Simulation summary

A neutral missing Ca atom (VCa) in rhombohedral CaGa₂Ru (R3̄m) (cell size N_atoms = 32) was studied in DFT (r2SCAN), where its average nearest-neighbor outward relaxation at the defect site equals -0.008 Å and its largest displacement magnitude among host-lattice atoms equals 0.227 Å.
A neutral missing Mo atom (VMo) in tetragonal AlMoTi₂ (P4/mmm) (cell size N_atoms = 32) was studied in DFT (r2SCAN), where its average nearest-neighbor outward relaxation at the defect site equals -0.024 Å and its largest displacement magnitude among host-lattice atoms equals 0.114 Å.
A neutral missing W atom (VW) in tetragonal CoTi₂W (P4/mmm) (cell size N_atoms = 32) was studied in DFT (r2SCAN), where its average nearest-neighbor outward relaxation at the defect site equals -0.083 Å and its largest displacement magnitude among host-lattice atoms equals 0.084 Å.
A neutral Sc-on-Al antisite (ScAl) in tetragonal Al₄Fe₂Sc (I4/mmm) (cell size N_atoms = 28) was studied in DFT (r2SCAN), where its average nearest-neighbor outward relaxation at the defect site equals 0.079 Å and its largest displacement magnitude among host-lattice atoms equals 0.192 Å.